Calculations on Ga3Cu2Ba (space group #191) with r2SCAN yield a mean Bader basin volume (Ba) of 24.5 Å³, a mean Bader basin volume (Cu) of 15.6 Å³ and a mean Bader basin volume (Ga) of 19.1 Å³.

Calculations on CuNb2O6 (copper(II) niobate) (space group #12) with HSE06 yield a sizes of the largest moments within atomic spheres (Cu) of 0.76 μB.

Calculations on In4RhCoSr2 (space group #38) with r2SCAN yield a plasma frequency of 3.71 eV, a rms Fermi velocity of 5.15 ×10⁵ m/s, a resistivity times mean free path of 19.7 ×10⁻¹⁶ Ω m², a lowest plasma frequency of 3.10 eV, a highest plasma frequency of 4.40 eV and a resistivity times mean free path along best axis of 13.7 ×10⁻¹⁶ Ω m².

Calculations on Al10Mn2Y (space group #63) with r2SCAN yield a states at the Fermi level per eV per atom of its element (Y 4d) of 0.50, a states at the Fermi level per eV per atom of its element (Mn 3d) of 0.80 and a states at the Fermi level per eV per atom of its element (Al 3p) of 0.18.

With r2SCAN, we obtain for VLa7O7Se5 (space group #63) a field gradient Vzz (V) of 10.4 ×10²¹ V/m², a field gradient's asymmetry (V) of 0.38, a quadrupole coupling size (V) of 13.0 MHz and a highest NQR line (V) of 2.75 MHz.

With r2SCAN+rVV10, we obtain for U2AuK2Se6 (space group #12) a magnetic moment of 0.00 μB/atom.

With r2SCAN, we obtain for In4Rh2Zr5 (space group #55) a reflectance (450 nm) of 51 %, a reflectance (550 nm) of 54 %, a reflectance (633 nm) of 56 % and a reflectance (650 nm) of 57 %.

Calculations on Al4AuLaGe2 (space group #166) with r2SCAN yield a mean Bader basin volume (La) of 23.4 Å³, a mean Bader basin volume (Au) of 39.4 Å³, a mean Bader basin volume (Al) of 8.6 Å³ and a mean Bader basin volume (Ge) of 34.7 Å³.